tetragonal FeSi2 was studied in rVV10, where its near-Fermi-level density of states (DOS, window half-width ≈ 0.2 eV) equals 0.397 states/eV per atom and its mean Fermi velocity ⟨vF⟩ equals 2.246 10⁵ m/s.
RuNiAl4 in R-3m (keeping the RuNiSi4 lattice) was studied in DFT-PBEsol, where its near-Fermi-level density of states (DOS, window half-width ≈ 0.2 eV) equals 0.498 states/eV per atom.
Within DFT-PBEsol, Mn2PtNi5 in Pmmm (keeping the Mn2CoNi5 lattice) is found to have a near-Fermi-level density of states (DOS, window half-width ≈ 0.2 eV) of 1.115 states/eV per atom, a spin polarization near the Fermi level of 19.00 % and a maximum spin magnetic moment on a single atom of 2.958 μB.
Within DFT-PBE, TaNbCo6 in P4/mmm ([001] axis strained uniaxially by +1.5%) is found to have a near-Fermi-level density of states (DOS, window half-width ≈ 0.2 eV) of 0.938 states/eV per atom.
Mn2FeNi3 in Pmmm ([100] axis strained uniaxially by -1%) was studied in DFT-PBEsol, where its near-Fermi-level density of states (DOS, window half-width ≈ 0.2 eV) equals 1.242 states/eV per atom, its spin polarization near the Fermi level equals 31.36 % and its maximum spin magnetic moment on a single atom equals 2.318 μB.
Cu2TlSe2 in I4/mmm was studied in DFT-PBEsol, where its near-Fermi-level density of states (DOS, window half-width ≈ 0.2 eV) equals 0.450 states/eV per atom.
Within DFT-PBEsol, Zr3CN2 in P-3m1 ([1-100] axis strained uniaxially by +1.5%) is found to have a near-Fermi-level density of states (DOS, window half-width ≈ 0.2 eV) of 0.297 states/eV per atom, an energy relative to the unstrained structure of 3.223 meV per atom and a σ_uniaxial (tensile > 0) of 5.853 GPa.
Within DFT (LDA), IrPd2NiSi4 in Pm is found to have a near-Fermi-level density of states (DOS, window half-width ≈ 0.2 eV) of 0.227 states/eV per atom.
RePdAs in P31m (keeping the MnPdAs lattice) was studied in DFT-PBE, where its near-Fermi-level density of states (DOS, window half-width ≈ 0.2 eV) equals 0.908 states/eV per atom.
VTiN2 in P-3m1 was studied in DFT (r2SCAN), where its near-Fermi-level density of states (DOS, window half-width ≈ 0.2 eV) equals 0.337 states/eV per atom, its mean Fermi velocity ⟨vF⟩ equals 4.088 10⁵ m/s, its spin polarization near the Fermi level equals 13.74 % and its maximum spin magnetic moment on a single atom equals 1.028 μB.
Within rev-vdW-DF2, PdTeSe in P3m1 (biaxially strained by -1% in the (11-20) plane) is found to have a near-Fermi-level density of states (DOS, window half-width ≈ 0.2 eV) of 0.484 states/eV per atom, an energy relative to the unstrained structure of 1.354 meV per atom and an average in-plane stress (tensile positive) of -0.975 GPa.
Within DFT-PBEsol, SiSn in P3m1 is found to have a near-Fermi-level density of states (DOS, window half-width ≈ 0.2 eV) of 0.181 states/eV per atom.
MgGePBi in R3m (on the lattice of MgGePSb) was studied in DFT-PBE, where its near-Fermi-level density of states (DOS, window half-width ≈ 0.2 eV) equals 0.626 states/eV per atom.
Within DFT (LDA), TiSn2S3Se3 in P3m1 (-2.4% biaxial strain in the (0001) plane) is found to have a near-Fermi-level density of states (DOS, window half-width ≈ 0.2 eV) of 0.111 states/eV per atom.
Within DFT (r2SCAN), YZn in Pm-3m (keeping the LaZn lattice) is found to have a near-Fermi-level density of states (DOS, window half-width ≈ 0.2 eV) of 0.874 states/eV per atom and a mean Fermi velocity ⟨vF⟩ of 4.227 10⁵ m/s.
Within DFT-PBEsol, Ru7Co in Amm2 is found to have a near-Fermi-level density of states (DOS, window half-width ≈ 0.2 eV) of 0.948 states/eV per atom.
Within DFT-PBEsol, Sr2PbGeO6 in P4/mmm (keeping the Sr2PbSnO6 lattice) (remark: doubtful) is found to have a near-Fermi-level density of states (DOS, window half-width ≈ 0.2 eV) of 0.157 states/eV per atom.
Within LDA (VWN), ZrV2W3 in Cmmm (keeping the TaV2W3 lattice) is found to have a near-Fermi-level density of states (DOS, window half-width ≈ 0.2 eV) of 0.862 states/eV per atom.
Zr5Al2C3 in R-3m (biaxially strained by +1.6% in the (11-20) plane) was studied in AM05, where its near-Fermi-level density of states (DOS, window half-width ≈ 0.2 eV) equals 0.311 states/eV per atom.
CaCu5-type YCo5 was studied in DFT-PBEsol, where its near-Fermi-level density of states (DOS, window half-width ≈ 0.2 eV) equals 1.583 states/eV per atom, its spin polarization near the Fermi level equals -76.00 % and its maximum spin magnetic moment on a single atom equals 1.455 μB. In the lab, it shows an ordered moment of 1.74 μB (CaCu5 type, for Co, neutron diffraction).
rock-salt SiC in Fm-3m was studied in WC, where its near-Fermi-level density of states (DOS, window half-width ≈ 0.2 eV) equals 0.142 states/eV per atom.
Within PW91, HfZrN2 in P4/mmm is found to have a near-Fermi-level density of states (DOS, window half-width ≈ 0.2 eV) of 0.309 states/eV per atom and a mean Fermi velocity ⟨vF⟩ of 10.07 10⁵ m/s.
La2Ag4CdGa in R-3m was studied in r2SCAN+rVV10, where its near-Fermi-level density of states (DOS, window half-width ≈ 0.2 eV) equals 0.500 states/eV per atom.
PtPdNi2 in C2/m (-2% uniaxial strain along [100]) was studied in BLYP, where its near-Fermi-level density of states (DOS, window half-width ≈ 0.2 eV) equals 1.517 states/eV per atom, its mean Fermi velocity ⟨vF⟩ equals 2.389 10⁵ m/s, its spin polarization near the Fermi level equals -74.60 %, its maximum spin magnetic moment on a single atom equals 0.820 μB, its energy relative to the unstrained structure equals 3.401 meV per atom and its σ_uniaxial (tensile > 0) equals -3.921 GPa.